Computed values

With drift-diffusion with capture rates from HSE06-corrected PBE levels and PBE couplings, we obtain for the Te defect in 6e14 cm⁻³ doped Si of thickness 3 µm a base-10 logarithm of the dark current density of -18.6 A/cm².